Crystal; Case; Functional; Remark; Result
Si-H cleavage, SiH(GeH3)2-H cluster for SiGe, water assisted by H3PO4, aqueous; explicit solvation by 3 extra waters, 1 molar etchant, direct channel, not via an adduct; ωB97M-V/SMD//B3LYP-D4; this method missed its lab check; "ΔG(separated reactants → reactant complex) at 25 °C 25.6 kJ/mol; activation free energy ΔG‡ for Si–H scission with Si–O bond formation and 4 H transfers at 25 °C (referenced to infinitely separated reactants) 139.3 kJ/mol; G(product complex) − G(separated reactants) at 25 °C -24.5 kJ/mol"
one O atom on free-standing graphene with a trivacancy; at the landing position; r²SCAN+rVV10; "bonds of the sheet break open; an electronic state is unsure"; "distance from the centre plane of the sheet 0.00 Å; Bader charge on O -1.14 e; PAW-sphere magnetic moment of O 0.02 μB; d_min(guest O–sheet C) 1.37 Å; greatest distance by which a membrane atom is displaced 0.33 Å"